| Formula | System | Theory | Remark | E$_B$(Cu 2p3/2) (E$_F$ = 0, calibrated to one experimental line) [eV] | Cu 2p3/2 binding energy shift relative to the substrate peak [eV] | Initial-state term of ΔE$_B$(Cu 2p3/2) relative to the substrate line [eV] | Core-hole screening contribution to the Cu 2p3/2 BE shift relative to the substrate signal [eV] |
|---|---|---|---|---|---|---|---|
| clean Cu(111) | surface Cu atom (bonded to 9 Cu, and to O of the adsorbate; 0.1 Å above the adsorbate-free surface's top heavy atom; one of 4 alike) beside the adsorbed product of the step O2 → O* + O* (O2 dissociates at its O-O bond), 1.14 nm⁻² coverage | r²SCAN ΔSCF on r²SCAN+rVV10 geometries | the product may have lower forms | 932.38 | -0.43 | -0.15 | -0.28 |